Simulation summary

fcc Ag Σ11 (113)[1-10] symmetric tilt grain boundary containing S solute, substitutional at the most compressed Ag site, one solute per 0.70 nm² by r²SCAN (remark: this method missed its lab check) → segregation energy from substitutional solution in bulk silver (negative when the solute is bound) 0.10 eV